First-principles data

CH3NHCH2(ads) → CH3NHCH(ads) + H(ads) on the Ru(10-11) surface | rev-vdW-DF2 (remark: not checked against measurements) | reaction energy (each species adsorbed separately): -0.35 eV
Ir(211) slab with a CH2CHCHCH2 adsorbate layer, lateral cell area: 1.09 nm² | RPBE//rev-vdW-DF2 (remark: a forced packing, past saturation) | mean adsorption energy per adsorbate (negative if bound) (4.6 per nm²): -0.04 eV | mean adsorption energy per adsorbate (negative if bound) (5.5 per nm²): 0.70 eV
an O vacancy near the interface of amorphous HfO2 on amorphous InGa3Zn2O8, 4.0 Å into the amorphous InGa3Zn2O8 from interface 2, at a site bonded to 1 Ga + 3 In | TASK (remark: one site in one model; a metastable level in HSE06; the glass itself may hold the carrier; the defect moves or rebonds away from this site; includes a wider rearrangement of the stack; not converged with the cell's size; the same calculation in HSE06 missed its lab check) | transition level above valence band of amorphous InGa3Zn2O8 (+1/0): 1.94 eV
clean NiSi(010) (Pnma setting, b the shortest axis), Pt atom (bonded to 4 C, and to Si of the surface) of intact adsorbed Pt(MeCp)Me3, adsorbate coverage of 0.89 per nm² | r2SCAN ΔSCF on r2SCAN+rVV10 geometries (remark: not checked against measurements; the thin slab distorts; the surface is metastable, as it has a lower form; partly dissociated, with a bond stretched by over 18%; at best metastable, as a reacted form is lower; less sure for a transition metal in a compound) | core-level Pt 4f7/2 binding-energy shift (relative to Pt bonded to 8 C in gaseous Pt(MeCp)Me3, after adding the adsorbate-free surface's work function): -1.21 eV | initial-state part of the Pt 4f7/2 shift (relative to Pt bonded to 8 C in gaseous Pt(MeCp)Me3, after adding the adsorbate-free surface's work function): 1.11 eV | final-state (screening) part of the Pt 4f7/2 shift (relative to Pt bonded to 8 C in gaseous Pt(MeCp)Me3, after adding the adsorbate-free surface's work function): -2.32 eV
hydroxyl-covered (0001) face of alpha-Al2O3 with 15.3 bridged OH groups/nm², band of the bend of OH bonded to two Al (the 4th highest in wavenumber of 4 such; one mode per cell) at the reacting site after the step O-H* + O-HfCl3* → (O)2HfCl2* + HCl (earlier: HfCl4 binds at O-H and loses Cl as HCl), A_cell = 1.4 nm² | DFT (PBEsol) (remark: such values missed their lab check in r2SCAN+rVV10; the product may have lower forms; less sure, as it couples to atoms that were held) | harmonic wavenumber: 767 cm-1
pristine Si(001)(2×1), band of the Si-Si stretch of SiH2 bonded to C and Si (mixed with the motion of the slab's own bonds; one mode per cell) at the reacting site after the step SiH3CH3(g) → SiH2CH3* + H* (at the two atoms of one dimer (bare Si and bare Si)), A_cell = 2.4 nm² | r2SCAN+rVV10 (remark: the product may have lower forms) | harmonic wavenumber: 464 cm-1
TiN(111), with a full layer of O in the places of the next N, and H on one O in three, bis(ethylcyclopentadienyl)ruthenium adsorbed on a full inhibitor layer of trimethoxy(propyl)silane (bound by Si(nPr)(OMe)3 + H* → SiC5H13O2* + CH4O; 1.8 per nm²), 1.62 nm² cell, gas at 10 Pa | transition-state theory on optB88-vdW//r2SCAN+rVV10 (remark: not checked against measurements; with estimated vibrations) | log10 of the equilibrium fractional coverage by the intact molecule, ignoring reactions (250 °C): -5.3
4H-carborundum, C_Si–As_Si center, 4H polytype, charge +1, C1 symmetry, local vibrational mode: the 3rd highest of 6 found about its light atoms, mostly of atoms other than the defect's C, in a phonon gap | DFT (r2SCAN) (remark: the defect has a further local mode, which wasn't calculated) | share of the mode's kinetic energy (on a nearby C, the higher in share of 2 such): 0.16 | share of the mode's kinetic energy (on a C 1.68 Å from the defect's C): 0.14 | share of the mode's kinetic energy (on a C 1.67 Å from the defect's C, the higher in share of 2 such): 0.12 | share of the mode's kinetic energy (on a C 1.67 Å from the defect's C, the lower in share of 2 such): 0.11 | share of the mode's kinetic energy (on a nearby C, the lower in share of 2 such): 0.03 | share of the mode's kinetic energy (on a C 1.69 Å from the defect's C): 0.03
SiH3CH2CHCH2 adsorbed on RhSi(011) (MnP type, b < a < c setting) with Si termination | detailed balance with unit sticking on r2SCAN+rVV10//rev-vdW-DF2 (remark: the same calculation in rev-vdW-DF2 missed its lab check on binding energies) | log10 of the desorption rate constant in s⁻¹ (200 °C): 6.4 | log10 of the desorption rate constant in s⁻¹ (300 °C): 8.5 | log10 of the desorption rate constant in s⁻¹ (400 °C): 10.0
WSi2 (I4/mmm), C11b structure, in biaxial tension in (110), equal strains in the plane, free along its normal | DFT (r2SCAN) (remark: past the first instability in r2SCAN) | lowest phonon frequency (over a small supercell's wavevectors without the translations, negative if imaginary, at 10% biaxial strain): -2.55 THz | lowest phonon frequency (over a small supercell's wavevectors without the translations, negative if imaginary, at 12% biaxial strain): -4.04 THz
intermediate in the gas-phase addition of HCHO to MoO2I2 to form Mo(HCOO)(OH)I2, singlet, whose only reacting bonds are the old H-C and the new C-O | ωB97X-D3(BJ) | entropy at 298 K and 1 bar relative to the separated reactants: -170.1 J/(mol K) | Mo-O distance (additional bond between the two reactants): 1.97 Å | Mo-O Mayer bond order (additional bond between the two reactants): 0.89 | total Hirshfeld charge on the first reactant's atoms: 0.11 e
Ru on Hf's site in a stack of amorphous HfO2 between Ru(0001) electrodes, 2.1 Å from the electrode's outer plane at interface 1, at a site bonded to 5 O + 3 Ru, 10.5×10¹³ per cm² | LAK (remark: one site in one model; includes another atom's leaving its site) | number of Bader electrons that the electrode gains from the defect: -1.17 | Bader charge of the Ru atom: 0.81 e